According to BEEF-vdW, Lu2PtAl3 (R-3m) has a computed energy band gap of 0.00 eV.
At the PBEsol level, Ti2Pt2Pd2InAl (P-4m2) shows an elastic stiffness constant C33 of 207.7 GPa, an elastic stiffness constant C44 of 75.85 GPa, a ν_VRH of 0.423, a polycrystalline longitudinal sound velocity of 4.402 km/s, a speed of sound (shear waves, polycrystal) of 1.611 km/s and a Debye characteristic temperature from elastic data of 218.4 K.
At the SCAN+rVV10 level, BaPt4Ga intermetallic (F-43m) shows a near-Fermi-level density of states (DOS, window half-width ≈ 0.2 eV) of 0.263 states/eV per atom.
At the LDA level, NaZnAsO4 (I-4) (-1% uniaxial strain along [100]) shows a computed minimum vertical band gap of 3.247 eV.